crystal	symmetry	case	functional	remark	result
Pb7 S5 Se2	P-1, #2	Al substituting for Pb (AlPb) (site 1 of 4), 1-in-14 replacement	DFT-HSE06	-	calculated width of the largest electronic gap close to EF 1.081 eV; calculated electronic gap between occupied and empty levels 0.000 eV
Sr6RhPt	P-31c	neutral Pt interstitial, 32-atom cell, from the pure elements	PET-OMAD-S (machine-learned potential)	-	defect formation energy -1.1 eV
Hf1 Mo1 Ni1 Ti1	-	(110)-oriented film, ≈9 Å thick, Ni → Pt substitution at the outermost Ni sites	DFT-r2SCAN	-	D(E) averaged from about 0.2 eV below to about 0.2 eV above EF 0.803 states/eV per atom
Hf6MnAs2	P-62m	Si substituting for As, 1 in 6	r²SCAN+rVV10	doubtful: it includes the strain energy of another functional's geometry	substitutional energy 0.7 eV
Hf1 Pt1 Se6 Zr1	P3m1, #156	neutral antisite Pt on the Hf sublattice (PtHf), cell size N_atoms = 36	r²SCANh+SOC	-	calculated width of the largest electronic gap close to EF 0.602 eV; calculated electronic gap between occupied and empty levels 0.602 eV
Nb3 Ta4	R-3m, #166	neutral Nb monovacancy (VNb) (next to 1 Nb and 7 Ta), cell size N_atoms = 28	OFR2	-	D(E) averaged from about 0.4 eV below to about 0.4 eV above EF 1.272 states/eV per atom
Zn4SSePoTe	I-4	-	DFT-HSE06	-	harmonic average of the effective mass of holes over crystal directions 0.234 m_e
C4 In3 S4 Sc5	Cm, #8	-	DFT-PBEsol	-	atomic volume 15 Å³/atom